Formula; Symmetry; Theory; Result
triclinic C12H26N2O10; P-1, no. 2; r2SCAN+rVV10; "mean net atomic charge of C from Bader analysis 0.70 e; mean net atomic charge of H from Bader analysis 0.25 e; mean net atomic charge of O from Bader analysis -1.26 e; mean net atomic charge of N from Bader analysis -1.15 e"
orthorhombic Ag2Ni3HP3O12; Ima2, no. 46; r2SCAN+U; "4d orbital population per Ag atom (occupied states) 9.9; mean energy of the filled silver 4d states measured from the valence band edge -1.91 eV; 3d orbital population per Ni atom (occupied states) 8.2; mean energy of the filled nickel 3d states measured from the valence band edge -3.53 eV; 1s orbital population per H atom (occupied states) 0.3; mean energy of the filled hydrogen 1s states measured from the valence band edge -9.20 eV"